DFT results

antiperovskite SnSr3O, conduction-band electrons
functional: HSE06 with spin–orbit coupling
thermopower at 300 K for a doping level of 1e+18 cm⁻³: -76 μV/K
thermopower at 300 K for a doping level of 1e+19 cm⁻³: -98 μV/K
thermopower at 300 K for a doping level of 1e+20 cm⁻³: -46 μV/K

B-Nb2O5 in C2/c
functional: r²SCAN
average linear thermal expansion coefficient at 300 K: 3.8 ppm/°C
linear thermal expansivity α averaged over the range 300–1000 K: 4.7 ppm/°C
αL (full QHA, 300 K): 3.8 ppm/°C
Grüneisen parameter γ at 300 K: 0.49
rate of pressure rise with temperature at constant volume at 300 K: 1.2 MPa/K
zero-point volume expansion: 0.48 % of volume
experiment: Nb2O5 (phase not stated): linear thermal expansion coefficient -1 10⁻⁶/K